[r2SCAN+U shifted to the HSE06 gap] Cs2NaV3F12 (R-3, rhombohedral): refractive index at 589 nm (across c) = 1.52, refractive index at 589 nm (along c) = 1.55
[r2SCAN shifted to the HSE06 gap] Cs2SrPa2O7 (I4/mmm, tetragonal): refractive index at 589 nm (across c) = 1.88, refractive index at 589 nm (along c) = 1.95
[r2SCAN+rVV10 shifted to the HSE06 gap] LaYSe3 (Pmmn, orthorhombic): refractive index at 589 nm (along a) = 3.09, refractive index at 589 nm (along b) = 3.07, refractive index at 589 nm (along c) = 3.05
[r2SCAN+rVV10 shifted to the HSE06 gap] Nb3SeI4Br3 (P3m1, trigonal): refractive index at 589 nm (across c) = 3.08, refractive index at 589 nm (along c) = 3.42